Relaxed structures from a DFT study of these cases:
- N on O's site with added H near the interface of amorphous Al2O3 on amorphous InGaZnO4
- N on O's site near the interface of amorphous Al2O3 on amorphous InGaZnO4

They can include metastable forms and reference structures, such as a clean host or a free molecule. Learned potentials proposed many of the starting structures, and made any amorphous part.

A periodic cell (Al52Ga20HIn20NO157Zn20, charge +4), relaxed in r2SCAN:
271
Lattice="11 0 0 0 11 0 0 0 25.6374" pbc="T T T"
Ga 8.248 3.649 0.25
O 7.481 9.438 0.28
O 0.255 9.868 0.256
In 2.495 3.839 0.464
Zn 6.833 0.233 0.608
Zn 3.492 0.519 0.687
O 5.627 7.125 0.681
Ga 5.701 5.214 0.953
O 8.902 5.231 1.043
In 9.362 9.062 1
O 5.799 3.173 1.102
In 10.875 6.089 1.056
In 3.499 7.421 1.1
O 1.351 7.638 1.143
O 3.813 5.221 1.44
O 9.029 2.539 1.551
Zn 10.925 2.865 1.591
O 3.035 2.162 1.725
O 3.289 9.833 1.682
O 0.39 0.944 1.753
Zn 1.417 9.521 1.842
O 0.794 4.474 2.193
O 5.813 0.36 2.355
O 9.677 7.499 2.43
Ga 5.757 2.199 2.586
O 8.833 10.465 2.583
O 6.301 5.362 2.771
Zn 8.437 5.74 2.846
Ga 10.416 0.216 3.094
O 4.093 7.537 3.124
Zn 4.319 4.813 3.324
Zn 8.877 2.774 3.431
Ga 2.783 2.079 3.523
In 4.206 9.827 3.525
O 0.463 9.653 3.574
O 7.128 2.249 3.861
O 4.545 2.866 3.894
In 6.054 7.131 3.938
O 0.95 6.675 3.983
Ga 10.598 7.954 3.962
In 7.238 10.908 3.974
O 9.668 4.409 4.093
Ga 0.568 4.816 4.054
O 6.009 9.201 4.281
O 1.618 3.179 4.445
O 2.93 0.486 4.488
Zn 2.774 7.039 4.526
O 10.091 1.214 4.629
O 8.051 6.582 4.633
O 3.712 5.376 5.074
Zn 1.683 9.978 5.096
O 3.184 8.799 5.299
Ga 5.777 2.574 5.397
O 6.002 0.773 5.574
Zn 0.105 2.547 5.709
O 10.211 8.272 5.734
O 8.127 10.023 5.704
In 8.584 4.794 5.898
O 0.622 4.958 6.039
O 6.587 4.083 6.072
O 5.884 7.081 6.112
In 9.9 10.792 6.343
In 2.549 4.151 6.395
In 8.095 7.932 6.358
Zn 3.001 0.948 6.54
Zn 5.186 5.359 6.622
O 4.216 2.671 6.747
Zn 0.02 6.678 6.712
In 4.758 8.698 6.723
O 0.928 10.587 6.76
O 9.583 3.164 6.949
O 1.531 2.37 7.112
In 6.762 10.944 7.288
O 9.089 6.261 7.385
O 4.302 10.653 7.419
O 1.405 7.614 7.652
O 3.619 5.363 7.892
O 6.885 8.944 7.879
O 8.747 0.558 7.968
Ga 0.973 9.308 8.122
Ga 4.578 2.298 8.526
In 8.183 2.59 8.479
O 6.277 1.594 8.591
In 0.222 3.177 8.612
O 6.626 4.252 8.683
Zn 2.88 7.166 8.697
O 10.245 9.266 8.833
O 4.399 8.346 8.858
N 6.91 5.294 9.303
Zn 9.165 5.749 9.3
Ga 3.939 10.215 9.251
O 2.097 9.866 9.445
O 5.932 6.053 9.494
O 3.587 1.111 9.56
O 9.441 3.844 9.648
O 1.618 4.302 9.638
O 10.988 1.435 9.749
Ga 3.397 4.836 9.701
In 9.528 0.016 9.945
In 6.379 8.297 9.854
Zn 1.674 0.657 10.036
O 4.489 3.423 10.024
O 8.275 7.444 10.271
Ga 10.036 8.143 10.31
O 5.527 10.227 10.424
O 10.715 6.484 10.487
Zn 6.289 1.013 10.55
O 8.123 1.498 10.559
O 3.061 6.478 10.59
Ga 3.522 2.477 11.425
In 1.094 5.239 11.507
O 9.95 9.579 11.477
In 9.235 2.87 11.659
O 2.169 1.304 11.781
Ga 3.955 7.529 11.851
Zn 8.136 6.473 11.976
O 5.819 7.71 11.978
O 3.323 9.304 11.954
O 5.071 1.508 12.138
O 2.982 4.133 12.09
O 10.927 3.717 12.303
O 8.068 4.637 12.334
Zn 4.823 10.466 12.357
H 5.909 4.381 12.659
O 10.032 1.178 12.873
Ga 0.881 1.288 13.067
O 8.3 7.931 13.244
Ga 9.816 9.089 13.251
Ga 2.114 9.208 13.329
O 0.522 8.218 13.415
O 5.544 4.106 13.518
O 3.372 7.009 13.476
Zn 3.625 5.016 13.625
Ga 5.851 2.235 13.653
O 0.887 5.559 13.657
Ga 6.536 8.336 13.666
O 7.655 2.405 13.812
O 6.077 10.15 13.867
Al 7.989 4.178 14.035
O 1.409 10.772 13.983
Al 0.175 4.008 14.09
O 1.134 2.565 14.304
Al 0.648 6.948 14.675
In 9.247 1.092 14.847
O 9.54 3.866 14.812
O 9.529 9.982 14.783
O 7.454 5.593 14.959
O 3.084 9.169 14.967
O 5.207 1.504 15.218
O 5.699 7.583 15.192
Al 3.634 7.481 15.337
O 4.088 5.675 15.47
Al 6.059 10.926 15.509
O 10.184 7.195 15.604
Al 1.99 10.408 15.697
O 3.062 3.443 15.805
Al 5.818 5.711 15.796
O 1.964 6.791 15.788
O 7.66 0.367 16.1
Al 1.417 2.504 16.079
O 0.671 4.27 16.099
Al 8.604 6.498 16.077
Al 2.403 5.064 16.191
Al 9.865 8.941 16.24
O 2.301 1.003 16.287
O 10.554 1.883 16.401
Al 4.55 2.75 16.405
O 8.174 8.238 16.368
O 0.555 9.572 16.369
O 5.815 4.027 16.559
Al 9.851 3.577 16.673
O 5.483 9.754 16.684
Al 6.495 8.233 16.891
O 8.894 5.101 17.147
O 8.096 2.751 17.191
O 6.637 6.371 17.303
O 3.949 7.667 17.291
Al 7.276 4.249 17.566
O 2.755 10.142 17.632
Al 7.83 1.099 17.722
O 4.303 1.941 17.912
O 2.506 5.199 17.93
Al 4.224 9.304 17.856
O 1.523 2.563 18.041
Al 2.63 1.047 18.139
Al 1.027 9.548 18.078
Al 2.736 6.878 18.367
O 10.134 9.05 18.406
O 10.293 3.475 18.489
O 6.442 0.483 18.623
O 9.298 0.734 18.645
Al 10.858 1.75 18.631
O 1.358 7.926 18.603
Al 1.119 4.279 18.675
O 6.666 8.486 18.667
O 0.869 0.173 18.793
O 0.064 5.717 18.845
Al 7.153 6.763 19.107
Al 9.406 5.021 19.197
Al 10.661 7.398 19.249
O 7.417 4.706 19.268
O 8.894 6.818 19.278
Al 5.104 1.488 19.466
O 4.52 9.327 19.637
Al 9.441 10.241 19.588
Al 6.347 9.94 19.796
O 3.331 0.867 19.855
O 3.436 6.722 19.973
O 5.923 6.364 20.325
O 0.406 1.872 20.417
O 5.963 2.779 20.433
O 1.826 4.213 20.36
O 7.972 10.127 20.478
Al 0.938 0.157 20.693
Al 6.118 4.596 20.76
Al 4.815 7.733 20.759
O 2.044 9.731 20.821
O 5.55 0.33 20.874
O 9.725 4.69 20.915
Al 3.726 10.454 20.934
O 0.06 7.446 20.98
O 10.421 10.296 21.016
Al 2.909 5.445 21.067
Al 1.245 2.95 21.47
O 6.173 8.753 21.452
O 4.344 4.547 21.628
Al 6.562 1.638 21.801
Al 0.01 5.752 21.799
Al 1.634 8.138 21.75
O 3.576 8.21 22.019
Al 7.57 9.587 22.118
O 8.233 2.297 22.222
O 1.775 6.25 22.155
O 7.163 4.821 22.262
Al 8.845 4.144 22.365
O 0.948 0.436 22.506
O 2.64 2.419 22.495
O 0.36 3.922 22.611
O 3.825 10.899 22.738
Al 10.576 10.19 22.83
Al 4.089 3.34 22.898
O 6.965 0.068 23.009
O 9.034 9.039 22.969
O 5.554 2.36 23.104
O 9.741 5.887 23.085
Al 2.422 0.809 23.291
O 0.752 8.832 23.258
O 4.995 6.407 23.634
Al 4.101 7.871 23.643
Al 6.556 5.731 23.657
Al 9.234 7.42 23.734
Al 5.306 10.782 23.713
Al 8.656 1.64 23.832
O 9.968 0.471 24.182
O 9.279 3.469 24.194
O 7.541 7.134 24.205
Al 0.056 3.878 24.304
O 5.312 9.087 24.256
O 4.007 3.452 24.677
O 2.798 8.001 24.799
O 2.113 0.494 24.962
Al 5.657 2.587 24.969
O 6.661 4.555 25.026
Al 1.013 8.358 24.989
O 7.446 1.899 25.135
O 5.125 0.767 25.207
O 0.982 5.086 25.18
O 10.242 7.63 25.189
Al 6.493 8.171 25.208
O 0.572 2.534 25.341
Al 0.406 0.692 25.492

A periodic cell (Al52Ga20HIn20NO157Zn20, charge +6), relaxed in HSE06:
271
Lattice="11 0 0 0 11 0 0 0 25.6374" pbc="T T T"
Ga 8.284 3.675 0.216
O 0.243 9.844 0.233
O 7.504 9.418 0.327
In 2.541 3.847 0.452
Zn 6.826 0.208 0.639
Zn 3.479 0.558 0.658
O 5.643 7.141 0.698
Ga 5.726 5.234 0.972
O 8.928 5.278 0.965
In 10.908 6.078 1.011
In 9.386 9.052 1.007
O 5.792 3.18 1.136
In 3.526 7.44 1.098
O 1.386 7.645 1.159
Zn 10.929 2.815 1.538
O 3.839 5.239 1.474
O 9.009 2.609 1.556
O 0.351 0.889 1.687
O 3 2.185 1.722
O 3.323 9.913 1.729
Zn 1.453 9.587 1.789
O 0.694 4.457 2.217
O 9.743 7.483 2.411
O 5.92 0.349 2.481
Ga 5.866 2.197 2.609
Zn 8.447 5.828 2.744
O 8.853 10.396 2.707
O 6.359 5.445 2.801
Ga 10.428 0.231 3.106
O 4.168 7.639 3.114
Zn 4.357 4.798 3.34
Zn 8.952 2.826 3.442
Ga 2.84 2.102 3.518
O 0.5 9.661 3.539
In 4.282 9.908 3.53
O 7.176 2.325 3.913
O 4.608 2.853 3.895
In 6.065 7.236 3.938
Ga 10.725 7.929 3.897
O 1.023 6.599 4.043
O 9.542 4.59 4.114
Ga 0.528 4.779 4.052
In 7.405 10.973 4.157
O 10.146 1.493 4.379
O 1.684 3.194 4.432
O 2.967 0.515 4.495
Zn 2.844 7.072 4.521
O 6.035 9.314 4.518
O 8.035 6.914 4.628
O 3.642 5.332 5.057
Zn 1.631 10.015 5.085
O 3.183 8.869 5.245
Ga 5.842 2.595 5.401
O 6.214 0.846 5.7
Zn 0.163 2.466 5.692
In 8.321 5.122 5.715
O 10.385 8.108 5.673
O 5.704 6.97 6.001
O 8.495 10.329 6.002
O 6.588 4.12 6.131
O 0.498 4.721 6.057
In 2.52 4.09 6.35
In 8.43 8.194 6.369
Zn 3.087 0.919 6.501
In 4.861 8.715 6.549
Zn 5.073 5.322 6.635
Zn 0.097 6.527 6.63
O 4.259 2.656 6.713
O 0.939 10.55 6.79
O 1.615 2.313 7.122
O 9.748 2.295 7.214
In 9.995 0.109 7.305
O 9.097 6.222 7.311
O 4.418 10.608 7.336
In 6.794 10.915 7.405
O 1.551 7.454 7.492
O 6.902 8.855 7.697
O 3.565 5.214 7.928
Ga 1.046 9.114 7.984
Ga 4.523 2.27 8.499
O 6.229 1.605 8.611
Zn 2.986 7.094 8.632
O 10.294 9.102 8.581
O 8.465 0.273 8.725
In 8.169 2.46 8.66
In 0.293 2.953 8.68
O 4.486 8.295 8.719
O 6.685 4.155 8.794
Ga 3.976 10.131 9.129
Zn 9.22 5.718 9.226
N 6.971 5.249 9.278
O 2.165 9.657 9.338
O 3.558 0.982 9.419
O 6.005 6.006 9.435
O 10.989 1.027 9.468
O 9.497 3.784 9.607
O 1.514 4.265 9.674
In 6.378 8.28 9.705
Ga 3.298 4.769 9.758
Zn 1.721 0.413 10.001
O 4.368 3.327 10.023
Ga 9.975 8.193 10.142
O 8.228 7.496 10.189
O 10.671 6.525 10.389
O 5.546 10.178 10.35
Zn 6.169 1.024 10.534
O 3.088 6.466 10.546
In 9.482 0.3 10.692
O 7.933 1.745 10.813
Ga 3.449 2.492 11.484
In 0.989 5.281 11.492
O 9.941 9.477 11.474
O 2.044 1.353 11.642
In 9.051 3.18 11.725
Ga 3.967 7.503 11.832
Zn 7.869 6.62 11.912
O 3.322 9.274 11.94
O 5.838 7.69 11.965
O 2.927 4.168 12.062
O 4.979 1.483 12.158
O 10.837 3.76 12.302
Zn 4.812 10.428 12.336
O 7.894 4.79 12.386
O 10.02 1.128 12.674
H 5.928 4.39 12.692
Ga 0.873 1.256 13.039
O 8.24 7.959 13.252
Ga 9.809 8.982 13.277
Ga 2.128 9.152 13.336
O 0.52 8.193 13.419
O 5.492 4.077 13.5
O 3.365 7.022 13.46
Ga 5.836 2.227 13.642
Zn 3.6 5.03 13.621
O 0.856 5.572 13.619
Ga 6.494 8.356 13.716
O 7.653 2.459 13.779
O 6.042 10.168 13.869
O 1.438 10.758 13.928
Al 0.144 4.032 14.106
Al 7.911 4.252 14.087
O 1.09 2.562 14.235
Al 0.615 6.93 14.688
O 9.534 10.002 14.737
In 9.198 1.083 14.796
O 9.491 3.943 14.779
O 7.387 5.641 15.003
O 3.064 9.161 14.969
O 5.207 1.529 15.216
O 5.658 7.608 15.219
Al 3.613 7.482 15.358
O 4.066 5.68 15.469
Al 6.027 10.942 15.526
O 10.137 7.218 15.583
Al 1.974 10.408 15.686
O 3.036 3.441 15.768
O 1.942 6.778 15.771
Al 5.777 5.744 15.86
Al 1.376 2.501 16.036
O 0.65 4.271 16.024
O 7.641 0.383 16.075
Al 8.56 6.526 16.116
Al 2.383 5.058 16.184
Al 9.845 8.967 16.239
O 2.262 1.009 16.257
O 10.493 1.909 16.258
O 0.533 9.586 16.349
Al 4.524 2.772 16.406
O 8.15 8.28 16.359
O 5.783 4.056 16.599
Al 9.803 3.572 16.654
O 5.461 9.769 16.699
Al 6.484 8.265 16.92
O 8.873 5.106 17.143
O 8.073 2.763 17.168
O 6.639 6.409 17.324
O 3.921 7.672 17.292
Al 7.263 4.254 17.586
O 2.73 10.152 17.603
Al 7.826 1.111 17.709
O 4.273 1.944 17.897
O 2.478 5.197 17.916
Al 4.192 9.31 17.861
O 1.478 2.56 18.005
Al 2.606 1.05 18.122
Al 1.004 9.555 18.063
Al 2.715 6.874 18.373
O 10.123 9.06 18.383
O 10.275 3.468 18.464
O 6.438 0.51 18.612
O 9.305 0.747 18.619
O 1.341 7.932 18.585
Al 10.855 1.763 18.694
Al 1.11 4.276 18.685
O 6.665 8.502 18.683
O 0.86 0.178 18.792
O 0.056 5.708 18.846
Al 7.153 6.779 19.128
Al 9.396 5.026 19.201
Al 10.659 7.397 19.246
O 7.414 4.718 19.277
O 8.895 6.823 19.263
Al 5.089 1.5 19.456
O 4.512 9.338 19.631
Al 9.443 10.254 19.575
O 3.323 0.868 19.837
Al 6.342 9.958 19.8
O 3.436 6.72 19.965
O 5.923 6.375 20.34
O 0.425 1.875 20.431
O 5.941 2.795 20.433
O 1.849 4.205 20.35
O 7.974 10.151 20.465
Al 0.95 0.147 20.694
Al 6.111 4.607 20.78
Al 4.815 7.746 20.753
O 2.057 9.73 20.824
O 5.545 0.347 20.863
O 9.725 4.686 20.913
Al 3.732 10.466 20.928
O 0.065 7.445 20.97
O 10.426 10.297 21
Al 2.916 5.449 21.072
O 6.172 8.781 21.436
Al 1.271 2.956 21.476
O 4.345 4.559 21.659
Al 1.64 8.132 21.745
Al 6.559 1.654 21.79
Al 0.012 5.752 21.791
O 3.584 8.197 22.022
O 1.773 6.253 22.143
Al 7.577 9.6 22.104
O 8.222 2.312 22.215
O 7.159 4.828 22.278
Al 8.843 4.151 22.365
O 0.95 0.426 22.501
O 2.649 2.412 22.509
O 0.386 3.938 22.6
O 3.84 10.9 22.737
Al 10.577 10.178 22.814
Al 4.101 3.329 22.907
O 6.986 0.084 23
O 9.036 9.034 22.955
O 5.554 2.336 23.119
O 9.748 5.887 23.078
O 0.757 8.824 23.249
Al 2.424 0.792 23.28
Al 4.121 7.904 23.647
Al 6.566 5.741 23.675
O 5.02 6.445 23.685
Al 9.251 7.419 23.728
Al 5.327 10.814 23.71
Al 8.636 1.625 23.813
O 9.958 0.461 24.158
O 9.295 3.466 24.174
O 7.563 7.136 24.216
Al 0.078 3.858 24.286
O 5.342 9.116 24.261
O 4.034 3.449 24.687
O 2.822 8.031 24.816
O 2.107 0.462 24.945
Al 5.685 2.592 24.987
O 6.662 4.558 25.05
Al 1.027 8.362 24.976
O 7.456 1.904 25.141
O 5.15 0.767 25.238
O 1.024 5.041 25.193
O 10.27 7.62 25.182
Al 6.508 8.172 25.202
O 0.581 2.509 25.307
Al 0.391 0.673 25.446

A periodic cell (Al52Ga20HIn20NO157Zn20, charge +5, net moment 1 μB), relaxed in HSE06:
271
Lattice="11 0 0 0 11 0 0 0 25.6374" pbc="T T T"
Ga 8.282 3.682 0.228
O 0.236 9.861 0.226
O 7.504 9.442 0.306
In 2.528 3.872 0.45
Zn 6.831 0.227 0.663
Zn 3.478 0.585 0.666
O 5.635 7.15 0.652
Ga 5.732 5.255 0.966
O 8.931 5.284 0.966
In 10.907 6.094 1.033
In 9.378 9.07 1.008
O 5.805 3.19 1.137
In 3.527 7.46 1.092
O 1.378 7.668 1.144
O 3.846 5.262 1.425
O 9.02 2.62 1.565
Zn 10.94 2.836 1.553
O 0.347 0.906 1.685
O 3.01 2.212 1.716
O 3.316 9.94 1.721
Zn 1.447 9.611 1.79
O 0.743 4.471 2.194
O 9.689 7.503 2.415
O 5.935 0.374 2.493
Ga 5.877 2.228 2.629
O 8.832 10.427 2.684
O 6.367 5.467 2.783
Zn 8.427 5.834 2.755
Ga 10.407 0.257 3.103
O 4.178 7.673 3.086
Zn 4.303 4.793 3.296
Ga 2.845 2.112 3.515
Zn 8.97 2.85 3.46
O 0.474 9.688 3.522
In 4.278 9.902 3.528
O 7.182 2.398 3.92
O 4.611 2.87 3.903
Ga 10.7 7.954 3.885
Ga 0.618 4.807 4.047
O 0.991 6.647 3.955
In 6.009 7.177 4.022
O 9.582 4.623 4.092
In 7.39 10.968 4.165
O 10.125 1.489 4.401
O 1.632 3.142 4.401
O 2.978 0.529 4.486
Zn 2.815 7.112 4.497
O 6.014 9.301 4.548
O 7.972 6.908 4.727
O 3.377 5.314 4.84
Zn 1.609 10.059 5.073
O 3.143 8.902 5.206
Ga 5.87 2.664 5.421
O 6.23 0.893 5.687
Zn 0.197 2.501 5.681
In 8.413 5.102 5.742
O 10.405 8.122 5.665
O 0.556 4.753 6.036
O 5.385 6.862 5.983
O 8.499 10.339 5.98
O 6.664 4.147 6.187
In 2.616 4.149 6.348
In 8.479 8.21 6.402
Zn 3.123 0.964 6.481
In 4.814 8.711 6.529
Zn 0.122 6.536 6.639
O 4.301 2.687 6.725
O 0.919 10.573 6.781
O 1.668 2.359 7.115
O 9.765 2.344 7.188
Zn 5.436 5.391 7.207
In 9.987 0.168 7.254
O 9.162 6.235 7.326
O 4.405 10.62 7.316
In 6.781 10.918 7.38
O 1.555 7.483 7.495
O 6.867 8.85 7.619
O 3.585 5.207 7.985
Ga 1.031 9.14 7.98
Ga 4.541 2.285 8.515
O 6.216 1.563 8.615
In 8.149 2.497 8.648
Zn 2.98 7.077 8.63
O 10.274 9.096 8.562
O 8.474 0.305 8.682
In 0.314 2.96 8.656
O 4.445 8.316 8.691
O 6.759 4.087 8.907
O 6.166 6.132 9.005
Ga 3.966 10.142 9.114
Zn 9.158 5.687 9.244
O 2.151 9.675 9.336
O -0.001 1.032 9.448
O 3.561 0.99 9.427
N 7.099 5.249 9.398
O 9.551 3.747 9.624
In 6.355 8.225 9.618
O 1.499 4.273 9.693
Ga 3.278 4.76 9.81
Zn 1.721 0.427 9.998
O 4.362 3.325 10.044
Ga 9.965 8.191 10.128
O 8.209 7.59 10.22
O 5.54 10.146 10.339
O 10.616 6.508 10.411
Zn 6.184 0.99 10.521
O 3.083 6.473 10.56
In 9.493 0.294 10.661
O 7.94 1.704 10.833
Ga 3.457 2.469 11.486
In 0.941 5.266 11.492
O 9.992 9.485 11.461
O 2.048 1.338 11.656
In 9.039 3.188 11.685
Ga 3.968 7.492 11.841
Zn 7.829 6.594 11.857
O 5.832 7.637 11.985
O 3.325 9.262 11.953
O 2.916 4.151 12.059
O 4.987 1.46 12.161
O 10.82 3.737 12.325
Zn 4.838 10.401 12.31
O 7.914 4.782 12.414
O 10.024 1.105 12.685
H 5.932 4.375 12.691
Ga 0.869 1.242 13.042
O 8.248 7.92 13.242
Ga 9.803 8.962 13.244
Ga 2.128 9.145 13.34
O 0.522 8.181 13.426
O 5.483 4.061 13.493
O 3.359 7.013 13.473
Ga 5.84 2.213 13.637
Zn 3.598 5.023 13.605
O 0.858 5.552 13.626
Ga 6.502 8.32 13.703
O 7.651 2.445 13.806
O 6.05 10.137 13.866
O 1.437 10.748 13.941
Al 0.142 4.013 14.113
Al 7.927 4.232 14.095
O 1.089 2.543 14.247
Al 0.62 6.914 14.685
O 9.529 9.976 14.715
In 9.204 1.065 14.78
O 9.498 3.931 14.805
O 7.388 5.611 15.022
O 3.056 9.144 14.982
O 5.211 1.509 15.217
O 5.664 7.587 15.224
Al 3.611 7.464 15.355
O 4.064 5.66 15.468
Al 6.034 10.92 15.515
O 10.142 7.196 15.584
Al 1.966 10.392 15.692
O 3.038 3.42 15.779
O 1.941 6.76 15.779
Al 5.774 5.724 15.864
Al 1.376 2.486 16.044
O 0.656 4.254 16.04
O 7.649 0.362 16.074
Al 8.566 6.503 16.116
Al 2.388 5.04 16.186
Al 9.841 8.948 16.203
O 2.257 0.991 16.268
O 10.49 1.889 16.27
Al 4.527 2.747 16.408
O 8.154 8.257 16.363
O 0.518 9.578 16.359
O 5.776 4.038 16.611
Al 9.8 3.554 16.661
O 5.462 9.755 16.696
Al 6.482 8.246 16.915
O 8.069 2.75 17.176
O 8.874 5.093 17.159
O 6.633 6.391 17.332
O 3.924 7.657 17.293
Al 7.259 4.242 17.59
O 2.723 10.134 17.612
Al 7.828 1.094 17.706
O 4.271 1.922 17.901
O 2.48 5.185 17.92
Al 4.191 9.298 17.857
O 1.478 2.548 18.014
Al 2.603 1.034 18.129
Al 0.993 9.541 18.074
Al 2.716 6.863 18.372
O 10.129 9.048 18.417
O 10.274 3.456 18.47
O 6.44 0.496 18.612
O 9.303 0.737 18.625
O 1.342 7.917 18.586
Al 10.854 1.752 18.692
Al 1.106 4.267 18.683
O 6.666 8.492 18.68
O 0.858 0.17 18.797
O 0.053 5.7 18.849
Al 7.151 6.77 19.128
Al 9.393 5.017 19.202
O 7.411 4.703 19.283
O 8.891 6.811 19.27
Al 10.655 7.389 19.251
Al 5.088 1.484 19.459
O 4.511 9.327 19.628
Al 9.442 10.247 19.586
O 3.319 0.853 19.844
Al 6.341 9.945 19.799
O 3.436 6.713 19.967
O 5.92 6.364 20.336
O 0.422 1.871 20.434
O 5.94 2.781 20.434
O 1.842 4.202 20.351
O 7.97 10.144 20.469
Al 0.948 0.146 20.699
Al 6.108 4.597 20.778
Al 4.815 7.737 20.755
O 2.045 9.723 20.821
O 5.543 0.333 20.864
O 9.723 4.681 20.916
Al 3.727 10.447 20.936
O 0.06 7.439 20.974
O 10.42 10.305 21.013
Al 2.914 5.442 21.071
O 6.175 8.768 21.432
Al 1.266 2.954 21.478
O 4.342 4.545 21.648
Al 1.633 8.132 21.747
Al 6.557 1.644 21.794
Al 0.012 5.749 21.795
O 3.581 8.218 22.013
O 1.776 6.254 22.142
Al 7.571 9.597 22.109
O 8.219 2.312 22.216
O 7.155 4.827 22.275
Al 8.836 4.152 22.367
O 0.954 0.425 22.504
O 2.647 2.413 22.506
O 0.389 3.944 22.602
O 3.837 10.905 22.741
Al 10.573 10.186 22.823
Al 4.101 3.326 22.908
O 6.979 0.084 22.997
O 9.033 9.04 22.959
O 5.552 2.332 23.12
O 9.746 5.891 23.078
O 0.75 8.825 23.25
Al 2.424 0.799 23.285
O 5.012 6.446 23.626
Al 4.121 7.91 23.639
Al 6.559 5.749 23.667
Al 9.251 7.424 23.732
Al 5.324 10.826 23.717
Al 8.64 1.642 23.819
O 9.958 0.475 24.156
O 9.29 3.475 24.17
O 7.557 7.146 24.202
O 5.342 9.123 24.247
Al 0.07 3.879 24.289
O 4.028 3.45 24.684
O 2.821 8.039 24.805
O 2.105 0.481 24.949
Al 5.683 2.603 24.995
O 6.66 4.568 25.041
Al 1.022 8.369 24.982
O 7.459 1.915 25.144
O 5.153 0.775 25.244
O 1.011 5.069 25.183
O 10.261 7.631 25.186
Al 6.514 8.193 25.192
O 0.575 2.529 25.306
Al 0.389 0.692 25.452
